{"compound": "zinc-blende ZnO", "system": "As substituting for O (AsO), 1 in every 16 substituted", "method": "hybrid DFT (HSE06)", "calculated HOMO-LUMO gap [eV]": 0.000, "M_tot per cell [Bohr magnetons]": 1, "highest spin moment of any atom [Bohr magnetons]": 0.297}
{"compound": "BaLa2RuO6", "space_group": "R-3", "method": "GAM", "calculated HOMO-LUMO gap [eV]": 0.293}
{"compound": "copper cadmium tin sulphide", "space_group": "Pmn2_1", "system": "Zn substituting for Cd (ZnCd), 1 in every 4 substituted", "method": "hybrid DFT (HSE06)", "calculated HOMO-LUMO gap [eV]": 1.284}
{"compound": "beta-bismuth(I) iodide", "space_group": "C2/m", "system": "neutral I monovacancy (VI) (site 2 of 2), 24-atom simulation cell", "method": "DFT (LDA)", "calculated HOMO-LUMO gap [eV]": 0.000}
{"compound": "2H-gallium monosulfide", "system": "Pb substituting for S (PbS), 1 in every 16 substituted", "method": "rev-vdW-DF2", "remark": "doubtful: the moment doesn't fit the electron count, so bands are partly filled on this k-mesh", "calculated HOMO-LUMO gap [eV]": 0.000}
{"compound": "Pb4SSe3", "space_group": "Pmm2", "system": "In substituting for Pb (site 3 of 3), 12.5% In", "method": "r2SCAN+rVV10+SOC", "calculated HOMO-LUMO gap [eV]": 0.000}
{"compound": "tricopper nitride", "space_group": "Pm-3m", "system": "Cd substituting for Cu (CdCu), 1 in every 24 substituted", "method": "hybrid DFT (HSE06)", "calculated HOMO-LUMO gap [eV]": 0.000}
{"compound": "In4Ga2AsSb5", "space_group": "P3m1", "system": "neutral Ga-on-Sb antisite (GaSb) (site 4 of 5), 36-atom simulation cell", "method": "DFT (PBEsol)", "calculated HOMO-LUMO gap [eV]": 0.000}
{"compound": "HgZn3O4", "space_group": "Pmn21", "system": "Al substituting for Hg, 1 in 4", "method": "DFT (PBEsol)", "calculated HOMO-LUMO gap [eV]": 0.000}
{"compound": "SnSi9", "space_group": "I-4", "system": "neutral Si monovacancy (VSi) (site 2 of 3), 30-atom simulation cell", "method": "hybrid DFT (HSE06)", "calculated HOMO-LUMO gap [eV]": 0.000}
{"compound": "Na4H12N8C8O11F", "space_group": "Cm", "method": "HISS", "calculated HOMO-LUMO gap [eV]": 2.924, "highest spin moment of any atom [Bohr magnetons]": 0.422}
{"compound": "Ga2Al4N3P3", "space_group": "P3m1", "system": "Te substituting for P (TeP) (next to 4 Ga), 1 in every 12 substituted", "method": "r2SCAN+rVV10", "calculated HOMO-LUMO gap [eV]": 0.000}
{"compound": "K2YSbSe4", "space_group": "P2/m", "system": "P substituting for Se (next to 1 Sb and 2 Y), 1 in 16", "method": "hybrid DFT (HSE06)", "calculated HOMO-LUMO gap [eV]": 0.000}
{"compound": "In2GaAs2Sb", "space_group": "I-4m2", "system": "Pb substituting for In (PbIn), 1 in every 10 substituted", "method": "DFT (PBEsol)", "calculated HOMO-LUMO gap [eV]": 0.000}
{"compound": "nickel diselenide", "system": "two-dimensional crystal", "method": "vdW-DF3-opt1", "calculated HOMO-LUMO gap [eV]": 0.074}
{"compound": "stannite Cu2HgSnTe4", "system": "Pd substituting for Hg (PdHg), 1 in every 4 substituted", "method": "DFT (PBEsol)", "calculated HOMO-LUMO gap [eV]": 0.000}
{"compound": "Pb2Sn2SSe3", "space_group": "P4mm", "system": "As substituting for Se (AsSe) (site 2 of 3), 1 in every 12 substituted", "method": "DFT (PBEsol)", "calculated HOMO-LUMO gap [eV]": 0.000}
{"compound": "K4AgAuP2", "space_group": "C2/m", "system": "neutral P vacancy, 32-atom cell", "method": "LC-ωPBE", "calculated HOMO-LUMO gap [eV]": 0.000}
{"compound": "chromium(V) fluoride", "space_group": "Pbcm", "system": "Mn substituting for Cr (MnCr), 1 in every 4 substituted", "method": "M08-HX", "calculated HOMO-LUMO gap [eV]": 5.653, "M_tot per cell [Bohr magnetons]": 5, "highest spin moment of any atom [Bohr magnetons]": 2.266}
{"compound": "Li2CuO2", "space_group": "C2/m", "system": "N substituting for O, 1 in 12", "method": "hybrid DFT (HSE06)", "calculated HOMO-LUMO gap [eV]": 1.014, "M_tot per cell [Bohr magnetons]": 5, "highest spin moment of any atom [Bohr magnetons]": 0.709}
{"compound": "beta-magnesium molybdate", "system": "Cr substituting for Mg (CrMg) (site 1 of 2), 1 in every 4 substituted", "method": "PBEsol+U", "calculated HOMO-LUMO gap [eV]": 0.952}
{"compound": "GaAl6P2As5", "space_group": "Imm2", "system": "neutral Al interstitial (Al_i), 28-atom simulation cell", "method": "MVS", "calculated HOMO-LUMO gap [eV]": 0.000}
{"compound": "Sc6AlN7", "space_group": "I4/mmm", "method": "BEEF-vdW", "calculated HOMO-LUMO gap [eV]": 0.124}
{"compound": "Bi2Sb2S3Te3", "space_group": "C2/m", "system": "neutral S monovacancy (VS) (6-fold site), 30-atom simulation cell", "method": "HSE06+D3(BJ)", "calculated HOMO-LUMO gap [eV]": 0.189}
{"compound": "SiSn", "space_group": "Imm2", "method": "DFT (LDA)", "calculated HOMO-LUMO gap [eV]": 0.140}
{"compound": "TiPt2S5Se", "space_group": "P3m1", "system": "In substituting for Pt (InPt) (site 2 of 2), with 7.14% indium", "method": "optB88-vdW", "calculated HOMO-LUMO gap [eV]": 0.000}
{"compound": "FeSi-type ruthenium monosilicide", "system": "Ir substituting for Ru (IrRu), with 25% iridium", "method": "DFT (r2SCAN)", "calculated HOMO-LUMO gap [eV]": 0.000}
{"compound": "K2SnSeTe", "space_group": "P2_1/m", "system": "Bi substituting for Te (BiTe), with 25% bismuth", "method": "r2SCAN+rVV10", "calculated HOMO-LUMO gap [eV]": 0.000}
{"compound": "In3Al2P4Sb", "space_group": "Cm", "system": "neutral In vacancy (site 3 of 3), 30-atom cell", "method": "hybrid DFT (HSE06)", "calculated HOMO-LUMO gap [eV]": 0.000, "highest spin moment of any atom [Bohr magnetons]": 0.340}
{"compound": "sulphotsumoite (Bi3Te2S)", "system": "Se substituting for Te (SeTe) (6-fold site), with 6.25% selenium", "method": "r2SCAN+D3(BJ)", "calculated HOMO-LUMO gap [eV]": 0.000}
{"compound": "MgV2HfO6", "space_group": "R3", "method": "hybrid DFT (HSE06)", "calculated HOMO-LUMO gap [eV]": 2.313, "highest spin moment of any atom [Bohr magnetons]": 1.667}
{"compound": "Hg5Zn2Te7", "space_group": "F222", "system": "In substituting for Hg (site 1 of 3), 1 in 10", "method": "hybrid DFT (HSE06)", "calculated HOMO-LUMO gap [eV]": 0.000}